DFT results

oxygen vacancy (V_O) in low-density amorphous InGaZnO4 (ρ = 5.53 g/cm³), independent structural model 4 with 168 atoms by HSE06 (remark: a learned potential made the glass; not checked against measurements; corrected for the glass's own relaxation) → long-range migration barrier from the deepest site (charge +2) 1.21 eV